At the r²SCAN+rVV10 level, C₁₂H₁₉N₃O₅ [C2, #5] shows a Bader volume averaged over C sites of 7.4 Å3, a Bader volume averaged over H sites of 5.4 Å3, a Bader volume averaged over O sites of 15.6 Å3 and a Bader volume averaged over N sites of 15.1 Å3.

At the DFT (r2SCAN) level, NdEuCuS₃ [Pnma, #62] shows a Bader volume averaged over Nd sites of 18.8 Å3, a Bader volume averaged over Eu sites of 19.2 Å3, a Bader volume averaged over Cu sites of 13.0 Å3 and a Bader volume averaged over S sites of 25.5 Å3.

According to DFT (r2SCAN), Ti3Al [Pmmn] has a Bader volume averaged over Ti sites of 14.9 Å3 and a Bader volume averaged over Al sites of 22.2 Å3.

According to DFT (r2SCAN), YCu₂Au₄Al [R-3m, #166] has a Bader volume averaged over Y sites of 14.9 Å3, a Bader volume averaged over Cu sites of 12.7 Å3, a Bader volume averaged over Au sites of 23.2 Å3 and a Bader volume averaged over Al sites of 6.3 Å3.

According to DFT (r2SCAN), Cs3YF6 [I4/mmm] has a Bader volume averaged over Cs sites of 39.4 Å3, a Bader volume averaged over Y sites of 12.3 Å3 and a Bader volume averaged over F sites of 19.1 Å3.

According to r²SCAN+rVV10, C₈H₇Cl₂NO [P2₁/c, #14] has a Bader volume averaged over C sites of 9.5 Å3, a Bader volume averaged over H sites of 5.5 Å3, a Bader volume averaged over O sites of 16.4 Å3, a Bader volume averaged over N sites of 13.2 Å3 and a Bader volume averaged over Cl sites of 29.1 Å3.

At the DFT (r2SCAN) level, HfTiV2Ge2 [I4mm] shows a Bader volume averaged over Hf sites of 14.9 Å3, a Bader volume averaged over Ti sites of 11.6 Å3, a Bader volume averaged over V sites of 12.5 Å3 and a Bader volume averaged over Ge sites of 21.9 Å3.

At the DFT (r2SCAN) level, TiMn₃ [Cm, #8] shows a Bader volume averaged over Ti sites of 11.5 Å3 and a Bader volume averaged over Mn sites of 15.0 Å3.